Computed values

bare Ru(0001), surface Ru atom (bonded to 9 Ru, and to P of the adsorbate; 0.1 Å above the adsorbate-free surface's top heavy atom) beside intact adsorbed PCl3, coverage 0.99 per nm² / PBEsol ΔSCF on r2SCAN+rVV10 geometries (remark: its lab check passed, but had no case like this; at best metastable, as a reacted form is lower) / core-level Ru 3d5/2 binding energy (from the Fermi level, calibrated to one measured line): 279.79 eV / core-level Ru 3d5/2 binding-energy shift (relative to the substrate's own line): -0.20 eV